DFT results

Formula & Space group & Method & Result & observed \\
\hline
K₅Pr₄Si₄O₁₆F & I4̄ & DFT-r2SCAN & strongest infrared line wavenumber 884 cm^-1; integrated IR intensity (strongest peak) 2535 km/mol; total IR intensity 18172 km/mol; highest polar longitudinal optical phonon frequency 988 cm^-1 & - \\
normal spinel Mg₂TiO₄ & Fd3̄m & DFT-r2SCAN & static dielectric constant 9.6 & static permittivity = 16 (ceramic) \\